Computed values

PBEsol on HSE06 geometries run on HfO2 [Pca21], Si on Hf's site next to interstitial O, charge -1, spin 1/2, about C1 symmetry, nucleus: Hf with 7 O at 2.03 to 2.21 Å, 3.42 Å from the atom with the most spin (remark: this charge is never the stable one; the electron may be partly the host's own; the isotropic part lacks core polarization) finished: isotropic hyperfine coupling constant of ¹⁷⁷Hf = -8.41 MHz, dipolar ¹⁷⁷Hf hyperfine coupling constant T (A∥ = a_iso + 2T) = 1.47 MHz